DFT results

Crystal, System, Theory, Remark, Zinc-67 quadrupolar coupling C_Q [MHz]
a-GaZnO (Ga:Zn = 1:1), "Zn atom (bonded to 4 O; 3.74 Å from the defect) at interstitial H (charge -1; as H on metal; nearest metals Ga at 1.6 Å, Zn at 2.4 Å, Ga at 3.0 Å, Ga at 3.2 Å and Zn at 3.3 Å)", HSE06 on r2SCAN geometries, such values missed their lab check; a learned potential made the glass; usually not the lowest form at this charge, 25.7